According to PBEsol on r2SCAN geometries, Re at an W site in a-W₆₄B₂₀N₁₆ (site-averaged) (remark: not checked against measurements; a learned potential made the glass) has a formation energy of the substitutional atom, bulk Re and W references of -0.05 eV.
At the BEEF-vdW on rescaled rev-vdW-DF2 geometries level, Mo in place of one Ti atom 0.6 Å below the Si/Ti-terminated C54-TiSi2(131) surface (axes a < b < c) (remark: the same calculation in rev-vdW-DF2 missed its lab check on pure metals) shows a Mo_Ti defect formation energy with chemical potentials from solid Mo and solid Ti of 0.08 eV and a segregation energy relative to the equivalent site 4.6 Å below the surface (negative if this site is favored) of -0.05 eV.
At the rev-vdW-DF2 level, one Rh dopant at a first-layer Pd lattice site of the Pd(111) slab (remark: this method missed its lab check on pure metals) shows a Rh_Pd defect formation energy with chemical potentials from solid Rh and solid Pd of 0.58 eV and a segregation energy relative to the equivalent site 4.5 Å below the surface (negative if this site is favored) of 0.32 eV.
At the r2SCAN+rVV10 on rescaled rev-vdW-DF2 geometries level, Ga in place of one Ru atom 2.3 Å below the Ru(10-11) surface (remark: the same calculation in rev-vdW-DF2 missed its lab check on pure metals) shows an E_form(Ga_Ru) with respect to GaH₃(g) − 3/2 H₂(g) and solid Ru of -1.51 eV and a segregation energy relative to the equivalent site 4.4 Å below the surface (negative if this site is favored) of 0.17 eV.
At the r2SCAN+rVV10 on rescaled rev-vdW-DF2 geometries level, Ga in place of one Ni atom 3.3 Å below the Ni/Si-terminated NiSi(010) surface (axes b < a < c) (remark: the same calculation in rev-vdW-DF2 missed its lab check on pure metals) shows an E_sub (Ga from GaH₃(g) − 3/2 H₂(g), Ni to FM bulk Ni) of 0.88 eV and a segregation energy relative to the equivalent site 5.0 Å below the surface (negative if this site is favored) of -0.10 eV.
According to DFT-r2SCAN, Bi at an Zr site in a-Zr₄₁Si₁₁N₄₈ (site-averaged) (remark: not checked against measurements; a learned potential made the glass) has a formation energy of the substitutional atom, bulk Bi and Zr references of 4.81 eV.
At the r2SCAN+rVV10 on rescaled rev-vdW-DF2 geometries level, substitutional Zr at the Si site 4.4 Å below the Co/Si-terminated CoSi(100) surface (remark: the same calculation in rev-vdW-DF2 missed its lab check on pure metals; the slab may have a lower magnetic state; the clean slab may be magnetic) shows a Zr_Si defect formation energy with chemical potentials from solid Zr and solid Si of 1.68 eV.
At the rev-vdW-DF2 level, substitutional Mo at the Ti site 3.8 Å below the Si/Ti-terminated Ti₅Si₃(0001) surface (remark: this method missed its lab check on pure metals) shows a Mo_Ti defect formation energy with chemical potentials from solid Mo and solid Ti of 0.24 eV.